First-principles data

Formula  Space group  System  Theory  Formation energy [eV]
Cd2HfSnO6  R3  neutral Li interstitial, 30-atom cell, from the pure elements  DFT-r2SCAN  0.72
Ir$_6$MnTi$_5$  #71  $\mathrm{V_{Ir}}$[0] defect (13-fold site), 24-atom cell, from the pure elements  SevenNet-l3i5 (machine-learned potential)  2.45